compound & symmetry & case & method & result \\
\hline
realgar (As$_4$S$_4$) & - & - & optB86b-vdW & net moment 0.0 μB/atom \\
F$_2$O$_4$SnTe(001) surface & P$\bar{4}$2$_1$m, No. 113 & - & r2SCAN+rVV10 & semilocal ionisation energy 9.44 eV; semilocal electron affinity 7.22 eV \\
GeTeZr & P4/nmm, No. 129 & - & r2SCAN+rVV10 & shear modulus 42 GPa; Young's modulus 99 GPa \\
As$_2$CaIn$_2$ & R$\bar{3}$m, No. 166 & - & r²SCAN & net moment 0.0 μB/atom \\
As4S3 & Pnma & (010) surface & r2SCAN+rVV10 & surface energy 0.2 J/m2 \\
Ni$_2$Ta$_3$V(100) surface & Fmm2, No. 42 & - & r²SCAN & work function 4.3 eV \\
B$_5$Mg$_2$V(0001) surface & R$\bar{3}$m, No. 166 & - & r²SCAN & work function 4.4 eV \\
CoIr$_2$Mg$_2$Ni & Ama2, No. 40 & neutral vacant Mg site & r²SCAN & change of the net moment by a vacancy 0.22 μB \\